r2SCAN and HSE06 run on K₂Cu₃(SeO₃)₄ (P1̄) finished: high-frequency dielectric constant = 3.21, phonon contribution to the static permittivity = 4.39, index of refraction (n) = 1.79, birefringence = 0.158, sub-gap reflectivity R = 0.080, high-frequency polarizability α∞ = 31.3 Å³ per formula unit
HSE06 run on ScInO₃ (P6₃/mmc) finished: high-frequency dielectric constant = 3.96, index of refraction (n) = 1.99, birefringence = 0.052, sub-gap reflectivity R = 0.110, high-frequency polarizability α∞ = 7.59 Å³ per formula unit
HSE06 run on Rb₂PtH₆ (Fm3̄m) finished: high-frequency dielectric constant = 2.59, index of refraction (n) = 1.61, birefringence = 0.000, sub-gap reflectivity R = 0.054, high-frequency polarizability α∞ = 12.7 Å³ per formula unit
HSE06 run on CoMnCr₂O₆ (R3) finished: high-frequency dielectric constant = 6.28, index of refraction (n) = 2.51, birefringence = 0.003, sub-gap reflectivity R = 0.184, high-frequency polarizability α∞ = 14.8 Å³ per formula unit